DFT results

ωB97M-V/SMD//B3LYP-D4 predicts that the second reaction intermediate (IM2) in the aqueous-phase Ga–As scission of the GaAs model cluster Ga(OH)₂(H₂O)-AsH₂ by HCl (3 further explicit waters, etchant at 1 mol/L, its parts already together, a path on which the metal first binds the new group; at this point: with the bond whole and a new group other than water on the metal) has a Ga–As(leaving group) Wiberg bond index of 0.43, an IAO net charge q(Ga) of the central atom of 1.07 e, a leaving As atom charge (IAO) of 0.29 e and a Wiberg bond index of the newly formed Ga–Cl bond of 0.79.